1. (NH4)3KCu2Cl8·4H2O (P-4, no. 81): r2SCAN+U+rVV10 average spin moment ms per Cu site including the moments it induces 1 Bohr magnetons